Compound	Symmetry	System	Theory	Phonon frequency below which 50% of the heat is carried [cm⁻¹]	Phonon frequency below which 90% of the heat is carried [cm⁻¹]
BeCdSn2As4	I-42m	300 K	r2SCAN+rVV10	38	88
CaCoN	P4_2/mmc	600 K	r²SCAN	134	318
WSb2O6	P21	at 300 K	r²SCAN	49	311
Tl6TeO12	R-3	600 K	r²SCAN	36	270
Gd2SiO4Te	Pbcm	600 K	r²SCAN	60	272
Sr2AlSbTe5	Cmc2_1	300 K	r2SCAN+rVV10	32	100
ordered BaAs0.5P0.5	Cm	600 K	r2SCAN+rVV10	42	98
GaOF	P4_12_12	600 K	r²SCAN	74	221
CaIr2P2	P3221	at 600 K	r²SCAN	47	104
Cu2InGaS4	I-4	300 K	r²SCAN	39	62
La4N2S3	Pnnm	600 K	r²SCAN	51	171
Sc2Se3	P2_1/m	600 K	r2SCAN+rVV10	43	124